crystal & space group & system & method & remark & isotropic ¹¹⁹Sn hyperfine coupling a [MHz] & axial ¹¹⁹Sn hyperfine coupling b (A∥ = a + 2b) [MHz] \\
\hline
rutile SnO2 & P42/mnm & N on O's site next to N on O's site, charge 0, spin 1, about C2h symmetry, nucleus: Sn with 5 O at 2.04 to 2.08 Å and 1 N at 2.11 Å, 2.11 Å from the atom with the most spin, mean of 4 alike & PBEsol on HSE06 geometries & the isotropic part lacks core polarization & 178 & 3.90 \\